{"compound": "wurtzite AlN", "space_group": "#186", "system": "Ca–Ca defect pair (Ca_Al–Ca_Al), charge -1, spin 1/2, about Cs symmetry, nucleus: Al with 4 N at 1.84 to 1.91 Å, 2.99 Å from the atom with the most spin", "method": "HSE06", "remark": "the isotropic part lacks core polarization", "smallest-magnitude principal value of the ²⁷Al hyperfine tensor [MHz]": 0.01, "aluminum-27 A-tensor principal value ranked second by magnitude [MHz]": 0.07, "largest-magnitude principal value of the ²⁷Al hyperfine tensor [MHz]": 1.43}
{"compound": "sapphire (Al₂O₃)", "system": "Pd-for-Al substitution (Pd_Al), charge -1, spin 1, about C3 symmetry, nucleus: Al with 6 O at 1.89 to 1.95 Å, 2.68 Å from the atom with the most spin", "method": "HSE06", "remark": "the isotropic part lacks core polarization", "smallest-magnitude principal value of the ²⁷Al hyperfine tensor [MHz]": -1.67, "aluminum-27 A-tensor principal value ranked second by magnitude [MHz]": -3.81, "largest-magnitude principal value of the ²⁷Al hyperfine tensor [MHz]": -3.81}